Calculated properties

Within HSE06 hybrid DFT, Al1 Co2 Zr2 (100) [Immm] (film 6.0 angstroms in thickness) (remark: doubtful: it includes the strain energy of another functional's geometry) is found to have a γ$_{surf}$ of 2.1 J m-2.